Calculated properties

Crystal, Symmetry, Method, Result, measured
Zn4Au3PdLa2, "P-4m2, tetragonal", r2SCAN meta-GGA, plasma frequency 4.22 eV; rms Fermi velocity 4.70 ×10⁵ m/s; resistivity times mean free path 14.0 ×10⁻¹⁶ Ω m²; lowest plasma frequency 3.11 eV; highest plasma frequency 4.68 eV; resistivity times mean free path along best axis 11.1 ×10⁻¹⁶ Ω m², -
BiPd4Mg, "C2/m, monoclinic", r2SCAN meta-GGA, plasma frequency 5.33 eV; rms Fermi velocity 6.37 ×10⁵ m/s; resistivity times mean free path 11.8 ×10⁻¹⁶ Ω m²; lowest plasma frequency 4.75 eV; highest plasma frequency 5.86 eV; resistivity times mean free path along best axis 10.1 ×10⁻¹⁶ Ω m², -
C12H11Cl2N5O2, "P-1, triclinic", r²SCAN+SOC, valence spin splitting 0.00 meV; valence spin splitting coefficient α 0.00 eV Å; conduction spin splitting 0.00 meV; conduction spin splitting coefficient α 0.00 eV Å, -
GaPd6Sr2Si, "C2/m, monoclinic", r2SCAN meta-GGA, reflectance (450 nm) 55 %; reflectance (550 nm) 49 %; reflectance (633 nm) 50 %; reflectance (650 nm) 50 %, -
BiZn2Sc5, "I4/mcm, tetragonal", r2SCAN meta-GGA, quadrupole coupling size (Bi) 131 MHz; highest NQR line (Bi) 21.9 MHz, -
AuCl5, "Cmcm, orthorhombic", r²SCAN+rVV10, nearest neighbours (Cl–Cl) 2.27 Å; nearest neighbours (Au–Cl) 2.29 Å, -
Ag2Pd5Cr, "I4/mmm, tetragonal", r2SCAN meta-GGA, "electrons per atom (filled shells, Cr 3d) 4.8; band centre from the Fermi level (filled shells, Cr 3d) -1.81 eV; electrons per atom (filled shells, Pd 4d) 9.4; band centre from the Fermi level (filled shells, Pd 4d) -2.49 eV; electrons per atom (filled shells, Ag 4d) 9.8; band centre from the Fermi level (filled shells, Ag 4d) -4.38 eV", -
CuPd6W, "P4/mmm, tetragonal", r2SCAN meta-GGA, width of hyperbolic range 0.00 eV; mean interband ε2 from 800 to 2500 nm 51, -
Li2MgNpSe4, P2/m, HSE06 hybrid DFT, computed least direct gap 1.98 eV, -
HfLi2O3, "C2/c, monoclinic", r2SCAN meta-GGA, shear modulus 69.3 GPa; Young's modulus 173 GPa; Poisson ratio 0.25; density 6.70 g/cm³; hydrostatic bulk modulus 98.7 GPa; universal anisotropy index 1.7, "HfLi2O3 (Cc): density = 6.54 g/cm³ (directly measured, not X-ray density)"
Zn2AuBa, "R3m, rhombohedral", r2SCAN meta-GGA, interband ε2 (3 eV) 5.1; interband ε2 (5 eV) 4.2, -
Ga2InAu3, "P2_1/m, monoclinic", r2SCAN meta-GGA, mean Bader basin volume (Au) 23.3 Å³; mean Bader basin volume (In) 19.3 Å³; mean Bader basin volume (Ga) 14.7 Å³, -